Simulation summary

DFT (r2SCAN) run on Ag4NaCl5 (#139), (100) face, 5.8 Å slab (remark: doubtful: the cells may differ in a second way, such as a distortion that only some of them made, so their differences needn't come from the stated change) finished: electron affinity χ = 3.94 eV
DFT (r2SCAN) run on K5CsS6 (#38) finished: calculated energy band gap = 1.85 eV
DFT (r2SCAN) run on GaInYLa (#216) finished: atomic volume = 26.8 Å3/atom
hybrid DFT (HSE06) run on IrNaS2 (#164), (10-10) face, 9.4 Å slab finished: ionization energy = 5.06 eV
DFT-PBEsol run on Au12MoCr2 (#87) finished: enthalpy of formation = 0.10 eV per atom
PBEsol+DMFT run on FeY6Te2 (#189), chlorine substitutional on tellurium (Cl(Te)), 1 in every 6 substituted finished: largest screened d-shell local moment in the paramagnetic phase = 0.869 Bohr magnetons, largest equal-time local magnetic moment of any d shell = 2.047 Bohr magnetons
DFT (r2SCAN) run on GaIn3PSb3 (#160), (11-20) face, 11.1 Å slab finished: γ_surf = 0.45 J/m^2
DFT (r2SCAN) run on La4SiAs2Se (P2/m), P substituting for Si, 12.5% P (remark: doubtful: the average over energy may be far from the value at the Fermi level itself, and can even change the other way) finished: DOS within ~0.4 eV of E_F = 0.225 states/eV per atom
DFT (r2SCAN) run on MoW3Nb2C6 (#25), phosphorus substitutional on carbon (P(C)) (site 4 of 6), 8.33% P doping finished: DOS within ~0.4 eV of E_F = 0.397 states/eV per atom
mBEEF run on NiRh (#141), (100) face, 5.4 Å slab (remark: doubtful) finished: E_vac − E_F = 4.83 eV
MGGAC run on Sn2BO3Br (#150) finished: hole eff. mass (directional harmonic avg.) = 0.990 m_0
r2SCAN+rVV10 run on CsPo (#194), (11-20) face, 12.4 Å slab (remark: doubtful: it includes the strain energy of another functional's geometry) finished: γ_surf = 0.29 J/m^2